Calculated properties

transition-state theory on r²SCAN+rVV10 predicts that the reaction Mo(cht)(CO)3 → Mo(cht)(CO)2* + CO* (Mo(cht)(CO)3 = tricarbonyl(cycloheptatriene)molybdenum) at a full inhibitor layer of acetic acid (bound by AcOH → C2H3O* + O* + ½ H2; 3.9 per nm²) on bare molybdenum(110) (1.54 nm² supercell, gas pressure 10 Pa) (remark: not checked against measurements; a spectator ligand has slipped on or left its metal; a structure isn't fully relaxed; from a constrained structure, not a true saddle; the top may be a constrained point on the way into the layer; with estimated vibrations) has a lg(k_rev/s⁻¹), T = 250 °C of 2.5.
transition-state theory on rev-vdW-DF2//r²SCAN+rVV10 gives the reaction [C4H9S]* + Si2Cl6 → Cl* + [C4H9S]Si(SiCl3)Cl2 at a full inhibitor layer of butanethiol (bound by BuSH → C4H9S* + ½ H2; 5.6 per nm²), less one molecule per cell, on TiN (100), bare (1.78 nm² supercell, gas pressure 10 Pa) (remark: not checked against measurements; other bonds change too; the reference layer relaxed to a lower form; with estimated vibrations) a lg(k_rev/s⁻¹), T = 400 °C of 1.4.
transition-state theory on rev-vdW-DF2//r²SCAN+rVV10 predicts that the reaction MoF6 → MoF5* + F* on bare iridium(111) (1.02 nm² supercell, gas pressure 10 Pa) (remark: this method missed its lab check on sticking probabilities; a higher saddle may lie on the way; the product is barely a minimum; the saddle may be that of another motion) has a lg(k_rev/s⁻¹), T = 250 °C of 11.9.
transition-state theory on optB88-vdW//r²SCAN+rVV10 predicts that the reaction RuO4 → RuO3* + O* at a full inhibitor layer of butanethiol (bound by BuSH → C4H9S* + ½ H2; 5.7 per nm²) on bare ruthenium(0001) (1.57 nm² supercell, gas pressure 10 Pa) (remark: not checked against measurements; each molecule is taken to wait as the bound ion; from a constrained structure, not a true saddle; the inhibitors move aside, over an unknown barrier; the rate leaves out the wait in a deeper state, so may be far too fast; the top may be a constrained point on the way into the layer; with estimated vibrations) has a lg(k_rev/s⁻¹), T = 250 °C of -16.7 and a log10 of the reaction probability per surface collision at 250 °C of -6.3.
transition-state theory on r²SCAN+rVV10 gives the reaction N-H* + MoO2Cl2 → N-MoO2Cl* + HCl on theta-TaN(0001), NH-terminated, with NH filling all sites of the next N layer (0.89 nm² supercell, gas pressure 10 Pa) (remark: this method missed its lab check on sticking probabilities; a structure isn't fully relaxed; its electronic state is in doubt; with estimated vibrations) a lg(k_rev/s⁻¹), T = 250 °C of -1.5.
transition-state theory on optB88-vdW//r²SCAN+rVV10 predicts that the reaction C6H15OSi* + H2O → C6H16OSi + OH* at a full inhibitor layer of butyl(dimethylamino)dimethylsilane (bound by SiMe2(nBu)(NMe2) + H* → SiC6H15* + C2H7N; 2.5 per nm²) on amorphous HfO2 with 6.7 OH per nm² (1.19 nm² cell, gas at 10 Pa) (remark: r2SCAN+rVV10 missed its lab check on layers' densities and losses; crowded by its periodic images; one patch of a glass that a learned potential made; other bonds change too) has a lg(k_rev/s⁻¹), T = 250 °C of 11.8.
transition-state theory on rev-vdW-DF2//r²SCAN+rVV10 gives the reaction [C4H9O3P]H* + Ru(EtCp)2 → [C4H9O3P]Ru(EtCp)* + EtCpH (Ru(EtCp)2 = bis(ethylcyclopentadienyl)ruthenium) at a full inhibitor layer of butylphosphonic acid (bound by BuPO3H2 + OH* → PC4H10O3* + H2O; 3.4 per nm²) on amorphous MoO3 with 4.1 OH per nm² (a model of molybdenum's native oxide) (1.46 nm² cell, gas at 10 Pa) (remark: not checked against measurements; a structure isn't fully relaxed; its electronic state is in doubt; may be too low, as electrons probably enter the slab's coarsely sampled conduction band; one patch of a glass that a learned potential made; with estimated vibrations) a lg(k_rev/s⁻¹), T = 250 °C of 3.6, an Arrhenius activation energy for product desorption into the gas phase at 250 °C of 1.44 eV and a log10 of the rate coefficient for desorption of the gaseous product in s⁻¹ at 250 °C of 4.4.
transition-state theory on optB88-vdW//r²SCAN+rVV10 predicts that the reaction Ru(acac)2(CO)2 → Ru(acac)(CO)2* + acac* (Ru(acac)2(CO)2 = bis(acetylacetonato)dicarbonylruthenium) on hydroxylated m-ZrO2(-111) surface (4.5 bridging OH/nm²) (1.33 nm² supercell, gas pressure 10 Pa) (remark: r2SCAN+rVV10 missed its lab check on sticking probabilities; a higher saddle may lie on the way) has a lg(k_rev/s⁻¹), T = 250 °C of 0.4.
transition-state theory on rev-vdW-DF2//r²SCAN+rVV10 predicts that the reaction NH2* + HexSH → C6H13S* + NH3 (HexSH = hexanethiol) on amorphous Si3N4 with 4.3×10¹⁴ cm⁻² NH2 and 4.3×10¹⁴ cm⁻² NH (1.16 nm² supercell, gas pressure 10 Pa) (remark: this method missed its lab check on sticking probabilities; its edge-sharing tetrahedra may be unusually reactive; one patch of a glass that a learned potential made; the slab has a lower form) has a lg(k_rev/s⁻¹), T = 250 °C of 1.2.
transition-state theory on r²SCAN+rVV10 gives the reaction HfCp(NMe2)3 → C11H22HfN3* + H* (by C-H scission; HfCp(NMe2)3 = (cyclopentadienyl)tris(dimethylamido)hafnium) at a full inhibitor layer of (dimethylamino)dimethyl(octyl)silane (bound by SiMe2(nOct)(NMe2) → SiC12H28N* + ½ H2; 1.3 per nm²) on bare Cu(111) (1.48 nm² cell, gas at 10 Pa) (remark: not checked against measurements; a product has no bond to the surface, and might desorb; the inhibitors move aside, over an unknown barrier; with estimated vibrations) a lg(k_rev/s⁻¹), T = 250 °C of 10.5.
transition-state theory on HSE06-D3(BJ)//r²SCAN+rVV10 predicts that the reaction [C2H3O2]* + MoCl5 → Cl* + [C2H3O2]MoCl4* at a full inhibitor layer of acetic acid (bound by AcOH + OH* → C2H3O2* + H2O; 5.7 per nm²) on wurtzite CoO(0001) with 5.7 bridging OH per nm² (a model of native cobalt oxide) (1.40 nm² supercell, gas pressure 10 Pa) (remark: not checked against measurements; from a constrained structure, not a true saddle; its electronic state is in doubt; other bonds change too; the top may be a constrained point on the way into the layer; with estimated vibrations) has a lg(k_rev/s⁻¹), T = 400 °C of 4.8.
transition-state theory on optB88-vdW//r²SCAN+rVV10 predicts that the reaction O-H* + RuCp2 → O-Ru(C5H5)* + CpH (RuCp2 = bis(cyclopentadienyl)ruthenium) on hydroxylated rutile SnO2(110) carrying 4.7 terminal OH per nm² and 4.7 bridging OH per nm² (1.29 nm² supercell, gas pressure 10 Pa) (remark: r2SCAN+rVV10 missed its lab check on sticking probabilities; other bonds change too; sensitive to the slab's thickness) has a lg(k_rev/s⁻¹), T = 250 °C of 9.0 and a log10 of the reaction probability per surface collision at 250 °C of -14.4.
transition-state theory on r²SCAN+rVV10 gives the reaction Hf(NMe2)4 → C8H23HfN4* + H* (by C-H scission; Hf(NMe2)4 = tetrakis(dimethylamido)hafnium) at a full inhibitor layer of butylsilane (bound by SiH3(nBu) → SiC4H11* + ½ H2; 4.7 per nm²) on bare W(110) (1.48 nm² cell, gas at 10 Pa) (remark: not checked against measurements; a product has no bond to the surface, and might desorb; with estimated vibrations) a lg(k_rev/s⁻¹), T = 250 °C of 3.9.
transition-state theory on rev-vdW-DF2//r²SCAN+rVV10 gives the reaction RuCp2 → Ru(C5H5)* + C5H5* (RuCp2 = bis(cyclopentadienyl)ruthenium) on bare amorphous Al2O3 (1.11 nm² cell, gas at 10 Pa) (remark: this method missed its lab check on sticking probabilities; a lower path may exist; one patch of a glass that a learned potential made) a lg(k_rev/s⁻¹), T = 250 °C of 4.9.
transition-state theory on optB88-vdW//r²SCAN+rVV10 gives the reaction Ru(tmm)(CO)3 → RuC7H6O3* (in which the surface's O-H bond parts; Ru(tmm)(CO)3 = tricarbonyl(trimethylenemethane)ruthenium) at a full inhibitor layer of aniline (bound by aniline + OH* → C6H6N* + H2O; 3.3 per nm²) on hydroxylated hexagonal La2O3(0001), with 10.0 OH per nm² (1.20 nm² cell, gas at 10 Pa) (remark: not checked against measurements; includes a rearrangement of the surface; other bonds change too; the inhibitors move aside, over an unknown barrier; the slab has a lower form; the surface has many forms, and lower ones may exist; with estimated vibrations) a lg(k_rev/s⁻¹), T = 250 °C of -1.9.
transition-state theory on rev-vdW-DF2//r²SCAN+rVV10 predicts that the reaction C4H9S* → C4H9* + S* at a full inhibitor layer of butanethiol (bound by BuSH → C4H9S* + H*; 5.1 per nm²) on bare C54-TiSi2(001) slab (A = 1.57 nm² per cell) (remark: r2SCAN+rVV10 missed its lab check on layers' densities and losses; the products may lie far above their lowest places; the slab has a lower form; with estimated vibrations) has a lg(k_rev/s⁻¹), T = 250 °C of 8.7.